DFT results

PBEsol ΔSCF on r²SCAN+rVV10 geometries predicts that an O atom (in CO2; bonded to C; accepting an H bond from O) of reacted CO2 (inserted into a surface Si-O bond) on dehydrated a-SiO2 (strained, exposed Si sites, 1.4 free OH nm⁻²) (surface coverage 0.69 nm⁻²) (remark: its lab check passed, but had no case like this; one small patch, and a learned potential made the glass; the surface is metastable, as it has a lower form; other products may be lower) has a binding energy E_b of the oxygen 1s level with respect to the vacuum level of the surface without adsorbates (calibrated to one measured line) of 538.05 eV and a ΔE_B(O 1s) relative to the substrate line of -0.12 eV.